Calculated properties

Q: What does DFT-r2SCAN give for the Ta-W compound TaW7 (C2/m) (+1.6% uniaxial strain parallel to [100])?
A: The maximum distance from W to its first-shell neighbors is 2.805 Å and the average transverse strain is -0.475 %.

Q: What does DFT-r2SCAN give for the tungsten nickel silicide WNi2Si3 (Pmc2_1) (biaxial ε_∥ = -1.5%, (100) plane)?
A: The maximum distance from W to its first-shell neighbors is 2.818 Å and the ε_zz (z normal to the (100) plane) is 1.295 %.

Q: What does DFT-r2SCAN give for the tungsten tantalum boride W3TaB4 (Amm2) (biaxial ε_∥ = +1%, (100) plane)?
A: The maximum distance from W to its first-shell neighbors is 2.549 Å and the ε_zz (z normal to the (100) plane) is -0.728 %.

Q: What does DFT-r2SCAN give for the V-Mo-W compound V9MoW (Cm) (under 4.5 GPa)?
A: The maximum distance from W to its first-shell neighbors is 3.041 Å and the ΔV/V_0 is -2.030 %.